bare TiN(100), ordered monolayer of the alkyne C8H6 (R-C≡CH → RCC* + ½ H2, R = phenyl), 3.74 molecules per nm², 1 per cell
functional: rev-vdW-DF2
remark: this kind of calculation missed its lab check
monolayer thickness (top atom of the uncoated surface to top atom of the molecules, excluding H): 5.8 Å

surface-hydroxylated alpha-Al2O3(0001) with bridged OH groups at an areal density of 15.3 nm⁻², ordered monolayer of the aminosilane C15H33NSi (O-H* + R-SiMe2(NMe2) → O-SiMe2R* + HNMe2, R = undec-10-enyl), coverage 3.41 molecules nm⁻², 2 per surface cell
functional: rev-vdW-DF2
remark: this kind of calculation missed its lab check
monolayer thickness (top atom of the uncoated surface to top atom of the molecules, excluding H): 11.6 Å

bare RuAl(110), ordered monolayer of the thiol C8H18S (R-SH → RS* + ½ H2, R = octyl), 3.99 molecules per nm², 1 per cell
functional: rev-vdW-DF2
remark: this kind of calculation missed its lab check; r2SCAN+rVV10's magnetism here may be an artefact
monolayer thickness (top atom of the uncoated surface to top atom of the molecules, excluding H): 9.3 Å

bare Pt(111), ordered monolayer of the carboxylic acid C7H6O2 (R-COOH → RCOO* + ½ H2, R = phenyl), 4.28 molecules per nm², 2 per cell
functional: rev-vdW-DF2
remark: this kind of calculation missed its lab check
monolayer thickness (top atom of the uncoated surface to top atom of the molecules, excluding H): 6.9 Å

bare rutile TiO2(110), ordered monolayer of the thiol C11H25NS (R-SH → RS* + H*, R = 11-aminoundecyl, H* on a surface anion), 5.23 molecules per nm², 2 per cell
functional: rev-vdW-DF2
remark: this kind of calculation missed its lab check; sensitive to the slab's thickness; not every molecule is bonded to the surface; protons moved, so the layer isn't quite the equation's product
monolayer thickness (top atom of the uncoated surface to top atom of the molecules, excluding H): 15.5 Å

pristine Rh(111), ordered monolayer of the thiol C6H6S (R-SH → RS* + ½ H2, R = phenyl), coverage 4.02 molecules nm⁻², 2 per surface cell
functional: rev-vdW-DF2
remark: this kind of calculation missed its lab check; a ring has leant over, and binds through its carbons
monolayer thickness (top atom of the uncoated surface to top atom of the molecules, excluding H): 4.9 Å

clean GaN(10-10) surface, ordered monolayer of the phosphonic acid C6H2F5O3P (R-PO(OH)2 → RPO3H* + H*, R = pentafluorophenyl, H* on a surface anion), coverage 4.06 molecules nm⁻², 2 per surface cell
functional: rev-vdW-DF2
remark: this kind of calculation missed its lab check; protons moved, so the layer isn't quite the equation's product
monolayer thickness (top atom of the uncoated surface to top atom of the molecules, excluding H): 8.1 Å

pristine Ir(111), ordered monolayer of the thiol C12H23F3S (R-SH → RS* + ½ H2, R = 12,12,12-trifluorododecyl), coverage 4.49 molecules nm⁻², 2 per surface cell
functional: rev-vdW-DF2
remark: this kind of calculation missed its lab check
monolayer thickness (top atom of the uncoated surface to top atom of the molecules, excluding H): 14.9 Å

pristine Ag(111), ordered monolayer of the thiol C6HF5S (R-SH → RS* + ½ H2, R = pentafluorophenyl), coverage 2.78 molecules nm⁻², 1 per surface cell
functional: rev-vdW-DF2
remark: this kind of calculation missed its lab check; without the metal adatoms that real thiolates bind
monolayer thickness (top atom of the uncoated surface to top atom of the molecules, excluding H): 6.0 Å

bare Mo(110), ordered monolayer of the carboxylic acid C8H8O2 (R-COOH → RCOO* + ½ H2, R = benzyl), 3.58 molecules per nm², 1 per cell
functional: rev-vdW-DF2
remark: this kind of calculation missed its lab check; a carboxylate has bent over, and binds through its carbon too
monolayer thickness (top atom of the uncoated surface to top atom of the molecules, excluding H): 6.5 Å

bare rutile SnO2(110), ordered monolayer of the amine C18H39N (R-NH2 → RNH2*, R = octadecyl), 2.33 molecules per nm², 1 per cell
functional: rev-vdW-DF2
remark: this kind of calculation missed its lab check; sensitive to the slab's thickness
monolayer thickness (top atom of the uncoated surface to top atom of the molecules, excluding H): 10.0 Å

clean AlN(10-10) surface, ordered monolayer of the amine C4H11N (R-NH2 → RNH2*, R = butyl), coverage 4.32 molecules nm⁻², 2 per surface cell
functional: rev-vdW-DF2
remark: this kind of calculation missed its lab check; protons moved, so the layer isn't quite the equation's product
monolayer thickness (top atom of the uncoated surface to top atom of the molecules, excluding H): 5.9 Å

uncoated beta-Mo2N(001), ordered monolayer of the thiol C6H6S (R-SH → RS* + ½ H2, R = phenyl), coverage 3.69 molecules nm⁻², 2 per surface cell
functional: rev-vdW-DF2
remark: this kind of calculation missed its lab check; r2SCAN+rVV10's magnetism here may be an artefact; a ring has leant over, and binds through its carbons
monolayer thickness (top atom of the uncoated surface to top atom of the molecules, excluding H): 4.4 Å

clean (001) surface of tetragonal, β-Mo2N-structured W2N, ordered monolayer of the thiol C8H18S (R-SH → RS* + ½ H2, R = octyl), coverage 5.46 molecules nm⁻², 1 per surface cell
functional: rev-vdW-DF2
remark: this kind of calculation missed its lab check
monolayer thickness (top atom of the uncoated surface to top atom of the molecules, excluding H): 11.3 Å

pristine Cu(100), ordered monolayer of the phosphonic acid C6H2F5O3P (R-PO(OH)2 → RPO3H* + ½ H2, R = pentafluorophenyl), coverage 2.63 molecules nm⁻², 1 per surface cell
functional: rev-vdW-DF2
remark: this kind of calculation missed its lab check
monolayer thickness (top atom of the uncoated surface to top atom of the molecules, excluding H): 8.3 Å

bare monoclinic ZrO2(-111), ordered monolayer of the thiol C11H22S (R-SH → RS* + H*, R = undec-10-enyl, H* on a surface anion), 2.25 molecules per nm², 1 per cell
functional: rev-vdW-DF2
remark: this kind of calculation missed its lab check
monolayer thickness (top atom of the uncoated surface to top atom of the molecules, excluding H): 6.2 Å